First-principles data

| formula | space group | system | theory | remark | result |
|---|---|---|---|---|---|
| TlGeS$_{2}$ | #62 | H at an interstitial site ($\mathrm{H_{i}}$), at the allowed chemical potentials that minimize its formation energy | r2SCAN+rVV10 with HSE06 band edges | - | formation energy with Fermi level in mid gap 0.81 eV |
| BaTe$_{2}$F$_{10}$(4 0 $\bar{1}$) slab | #15 | terminated by F (out of 3 F), with TeF (out of TeF$_{2}$), F (out of TeF$_{2}$), 2 F (out of 3 F) and Ba beneath | r2SCAN+rVV10 | - | outer atoms move out from slab middle (F) -0.07 Å |
| Nb$_{3}$PoBr$_{7}$ | #156 | - | r2SCAN+rVV10 | - | layer strain when freed 0.0 %; layer spacing in the crystal 6.85 Å; shortest contact between layers 3.64 Å |
| Ce2IrIn8 | P4/mmm | (113) surface, ending in 2 In over CeIn | r2SCAN meta-GGA | - | work function 3.84 eV |
| Lu$_{2}$MoO$_{6}$(1 0 1) slab | #121 | LuO-terminated, with O beneath, from the bulk band edges | r2SCAN meta-GGA | - | electron affinity 3.38 eV |
| AgZnGaS$_{3}$ | #8 | Zn vacancy defect (VZn) | HSE06 hybrid DFT | further charges may be stable | transition level above valence band (-1/-2) 0.70 eV; transition level below conduction band (-1/-2) 1.23 eV |
| Li$_{2}$MgBr$_{4}$ | #65 | Br vacancy defect (VBr), on the 4g position, fractional coordinates 0.26, 0, 0 | r2SCAN with HSE06 band edges | - | zero phonon line (hole capture at charge 0) 4.48 eV; relaxation energy (hole capture at charge 0) 1.53 eV; mean phonon energy (hole capture at charge 0) 28 meV; lower bound on the Huang Rhys factor (hole capture at charge 0) 54.9; classical barrier to nonradiative capture (hole capture at charge 0) 1.43 eV; emission peak if radiative (hole capture at charge 0) 2.95 eV |
| K5Y2Si4O13F | P21/m | Zr on Y's site, site 2e at 0.83 0.25 0.61, in the growth that favours it most | r2SCAN with HSE06 band edges | further charges may be stable | formation energy with Fermi level in mid gap -0.39 eV |
| BiSb$_{3}$Te$_{6}$ | #166 | Sb vacancy defect (VSb), at the allowed chemical potentials that minimize its formation energy | r2SCAN+rVV10 with HSE06 band edges | - | formation energy with Fermi level at valence band top (charge +1) 1.23 eV; formation energy with Fermi level at valence band top (charge 0) 0.93 eV; formation energy with Fermi level at valence band top (charge -1) 0.93 eV; formation energy with Fermi level at valence band top (charge -2) 0.94 eV; formation energy with Fermi level at valence band top (charge -3) 0.94 eV |
| α-quartz SiO2 | P3221 | interstitial H next to interstitial H | HSE06 hybrid DFT | H_i–H_i(+2) is lower with its parts further apart | transition level above valence band (+2/0) 2.70 eV; transition level below conduction band (+2/0) 5.08 eV |
| DyMoO4Cl | C2/m | (100) surface, ending in O over Cl and Mo | r2SCAN meta-GGA | - | outer atoms move out from slab middle (O) -0.08 Å |
| Rb$_{2}$Li$_{2}$SiO$_{4}$ | #2 | interstitial O ($\mathrm{O_{i}}$) | r2SCAN with HSE06 band edges | - | transition level above valence band (+1/0) 0.82 eV; transition level below conduction band (+1/0) 4.91 eV; transition level above valence band (0/-1) 3.36 eV; transition level below conduction band (0/-1) 2.37 eV; transition level above valence band (-1/-2) 3.78 eV; transition level below conduction band (-1/-2) 1.95 eV |
| TbZnSn(0001) slab | #194 | terminated by half a plane of Tb, with Sn beneath | r2SCAN meta-GGA | - | outer atoms move out from slab middle (Tb) -0.46 Å |
| MnFe(PO$_{4}$)$_{2}$(1 0 0) slab | #31 | terminated by 2 O, with MnFeP$_{2}$O$_{4}$ beneath, from the bulk band edges | r2SCAN+U | - | ionization energy 8.22 eV |
| AgCd2GaS4 | Pmn21 | Mg on Ga's site | r2SCAN with HSE06 band edges | - | transition level above valence band (0/-1) 0.58 eV; transition level below conduction band (0/-1) 1.64 eV |
| LaPtAl | Pnma | (001) surface, ending in La over Pt | r2SCAN meta-GGA | - | outer atoms move out from slab middle (La) 0.16 Å |
| LaCrGe$_{3}$(0001) slab | #194 | terminated by half a plane of Cr, with LaGe$_{3}$ and Cr beneath | r2SCAN meta-GGA | - | work function 3.75 eV |
| CuGa$_{2}$AsS$_{2}$ | #119 | Mg substitutional on Cu (MgCu) | r2SCAN with HSE06 band edges | - | transition level above valence band (+1/0) 1.15 eV; transition level below conduction band (+1/0) 0.02 eV |
| K$_{2}$TeO$_{3}$ | #147 | antisite Te on the K sublattice (TeK), Wyckoff 1b, (x, y, z) = (0, 0, 0.5) | HSE06 hybrid DFT | - | transition level above valence band (+3/+1) 1.52 eV; transition level below conduction band (+3/+1) 3.23 eV; transition level above valence band (+1/-1) 2.46 eV; transition level below conduction band (+1/-1) 2.29 eV; transition level above valence band (-1/-2) 3.84 eV; transition level below conduction band (-1/-2) 0.91 eV |
| LaIr$_{5}$(11$\bar{2}$0) slab | #191 | LaIr$_{3}$-terminated, with 2 Ir beneath and, on the other side, terminated by 2 Ir, with LaIr$_{3}$ beneath | r2SCAN meta-GGA | - | mean surface energy 2.05 J/m²; mean tensile surface stress averaged over directions 1.0 N/m |
| La2ZnPdO6 | P21/c | Pd vacancy, in equilibrium with the phases into which the crystal would decompose | r2SCAN with HSE06 band edges | further charges may be stable | formation energy with Fermi level in mid gap 5.05 eV |
| Sr$_{3}$Te$_{2}$Se(10$\bar{1}$0) slab | #164 | terminated by half a plane of SrSe, with SrTe beneath | r2SCAN+rVV10 | - | outer atoms move out from slab middle (Sr) -0.25 Å; outer atoms move out from slab middle (Se) -0.26 Å |
| VS$_{2}$ | #186 | - | r2SCAN+rVV10 | - | energy of formation -1.05 eV/atom |
| brookite (TiO$_{2}$) | - | (0 1 0) face, O-terminated, with Ti beneath | r2SCAN meta-GGA | - | outer atoms move out from slab middle (O) -0.01 Å |